Calculated properties

LDA on r2SCAN+rVV10 geometries predicts that a freestanding HfO2 membrane with (-111) faces and 6 cation layers, derived from the monoclinic P21/c polymorph (2×1 cell, bare, doped with 2 Al for Hf and 1 O vacancy per 87 Å² cell, dopants in the second cation layer) (remark: not checked against measurements) has a solution energy (taking up corundum and giving off monoclinic HfO2) of 1.481 eV per Al and a change on doping in the vacuum-level step (face near the dopants minus far face) of -0.24 eV.
r2SCAN+rVV10 gives a free-standing (101) film of 6 cation layers cut from tetragonal (P42/nmc) ZrO2 (indexed on a 3.6 × 3.6 × 5.2 Å cell, bare, doped with 2 Al for Zr and 1 O vacancy per 45 Å² cell, dopants in the middle layers) (remark: not checked against measurements; the doped film is only metastable) a solution energy (taking up corundum and giving off monoclinic ZrO2) of 1.320 eV per Al and a magnitude of the change on doping in the vacuum-level step of 0.08 eV.